Calculated properties

According to r²SCAN+rVV10, In₅PbSb₃Te [P1, triclinic] has a total magnetic moment per atom of 0.00 Bohr magnetons per atom.